DFT results

| compound | space group | case | theory | remark | result |
|---|---|---|---|---|---|
| B6NSb5 | P3m1 | - | LDA | - | computed band gap Eg 0.0 eV |
| ordered V5Sn1.5Si1.5 | P-62m | - | PBEsol | - | volume per atom 15 Å³ per atom |
| Sc2InAlN4 | P2/m | -3% biaxial strain in the (010) plane, other dimensions held | PBE | doubtful | mh* (harmonic average over directions) 0.456 m0 |
| SSb2SeTe | - | two-dimensional (2D) nanosheet | PBE | doubtful | conduction band minimum below the vacuum level 4.2 eV |